a cubic LiBr(100)/cubic MgSe(100) junction, fit 2 was studied in r²SCAN+rVV10, where its work of separation equals 0.228 J/m², its shortest distance across equals 3.08 Å and its interface dipole equals 0.00300 eV.
R3c Ag3AsS3(11-20) on R-3m TlErS2(0001) was studied in r²SCAN+rVV10, where its work of separation equals 0.297 J/m², its shortest distance across equals 2.89 Å and its interface dipole equals 0.768 eV.
a cubic BaSnO<sub>3</sub>(100)/cubic GaAs(100) junction, fit 2 was studied in r²SCAN+rVV10, where its work of separation equals 1.38 J/m², its shortest distance across equals 1.87 Å and its interface dipole equals 0.168 eV.
a cubic Pt(110)/cubic YMg(110) junction, fit 4 was studied in r²SCAN+rVV10, where its work of separation equals 5.27 J/m², its shortest distance across equals 2.60 Å and its contact potential equals 1.80 eV.
a trigonal TiSe<sub>2</sub>(0001)/cubic ZnS(110) junction was studied in r²SCAN+rVV10 (remark: this method failed a lab check: work of separation), where its work of separation equals 0.244 J/m².
P63mc BeO(11-20) on Pnma BeAl2O4(010), fit 2 was studied in r²SCAN+rVV10, where its work of separation equals 1.60 J/m², its shortest distance across equals 1.57 Å and its interface dipole equals 0.00654 eV.
a cubic RbF(100)/cubic Pr<sub>2</sub>O<sub>3</sub>(100) junction was studied in r²SCAN+rVV10, where its work of separation equals 1.02 J/m², its shortest distance across equals 2.39 Å and its interface dipole equals 0.633 eV.
Within r²SCAN+rVV10, a trigonal Sc<sub>2</sub>C(0001)/tetragonal MoSi<sub>2</sub>(110) junction is found to have a work of separation of 3.28 J/m², a shortest distance across of 2.69 Å and a contact potential of -0.120 eV.
Within r²SCAN+rVV10, a cubic TiN(100)/cubic ErAs(100) junction, fit 2 is found to have a work of separation of 1.19 J/m², a shortest distance across of 2.58 Å and a contact potential of -1.41 eV.
ZrSiO<sub>4</sub>(100) with a Mo(110) overlayer was studied in r²SCAN+rVV10 (remark: this method failed a lab check: a work of adhesion's change between two substrates), where its work of separation equals 1.28 J/m², its work of adhesion (at most twice the metal's surface energy) equals 1.28 J/m² and its contact angle equals 128 degrees.
Within r²SCAN+rVV10, a cubic LiF(100)/tetragonal BaSrTi<sub>2</sub>O<sub>6</sub>(110) [perovskite (100)] junction is found to have a work of separation of 1.34 J/m², a shortest distance across of 2.10 Å and an interface dipole of -0.650 eV.
a cubic Li(100)/cubic VN(100) junction was studied in r²SCAN+rVV10, where its work of separation equals 1.74 J/m², its shortest distance across equals 1.89 Å and its contact potential equals -0.681 eV.
a cubic MgO(100)/orthorhombic AgCu<sub>2</sub>PS<sub>4</sub>(010) junction was studied in r²SCAN+rVV10, where its work of separation equals 0.378 J/m², its shortest distance across equals 2.76 Å and its interface dipole equals -0.153 eV.
a cubic KBr(100)/tetragonal MnF<sub>2</sub>(110) junction was studied in r²SCAN+rVV10, where its work of separation equals 0.437 J/m², its shortest distance across equals 2.77 Å and its interface dipole equals -0.967 eV.
Within r²SCAN+rVV10, F-43m CdS(110) on Cmcm SnSe(010), fit 2 is found to have a work of separation of 0.368 J/m², a shortest distance across of 2.93 Å and an interface dipole of 0.701 eV.
Within r²SCAN+rVV10, Ia-3 Y2O3(110) on Fd-3m C(100) is found to have a work of separation of 1.77 J/m², a shortest distance across of 1.41 Å and an interface dipole of -3.23 eV.
a cubic RbF(100)/tetragonal AgGaS<sub>2</sub>(110) junction was studied in r²SCAN+rVV10, where its work of separation equals 0.191 J/m², its shortest distance across equals 2.30 Å and its interface dipole equals -1.15 eV.
a cubic ZrOS(110)/hexagonal MoS<sub>2</sub>(0001) junction was studied in r²SCAN+rVV10, where its work of separation equals 0.283 J/m², its shortest distance across equals 3.11 Å and its interface dipole equals 0.297 eV.
Within r²SCAN+rVV10, a cubic NaF(100)/orthorhombic CaBr<sub>2</sub>(100) junction, fit 3 is found to have a work of separation of 0.108 J/m², a shortest distance across of 3.27 Å and an interface dipole of -0.757 eV.
a cubic Li<sub>3</sub>Sb(110)/tetragonal Ca<sub>4</sub>Sb<sub>2</sub>O(001) junction, fit 2 was studied in r²SCAN+rVV10, where its work of separation equals 0.563 J/m², its shortest distance across equals 2.68 Å and its interface dipole equals 0.711 eV.
Within r²SCAN+rVV10, a cubic BaF<sub>2</sub>(110)/orthorhombic CaBr<sub>2</sub>(110) junction is found to have a work of separation of 0.641 J/m², a shortest distance across of 2.13 Å and an interface dipole of -2.34 eV.
Within r²SCAN+rVV10, bilayer LuPS4 (remark: this method failed a lab check: work of separation) is found to have a work of separation of 0.227 J/m².
Within r²SCAN+rVV10, Fm-3m LiF(100) on P4/nmm BaHfN2(001) is found to have a work of separation of 0.542 J/m², a shortest distance across of 2.17 Å and an interface dipole of 1.03 eV.
Within r²SCAN+rVV10, a cubic NaBr(100)/orthorhombic Al<sub>4</sub>CO<sub>4</sub>(010) junction is found to have a work of separation of 0.454 J/m², a shortest distance across of 2.25 Å and an interface dipole of -1.80 eV.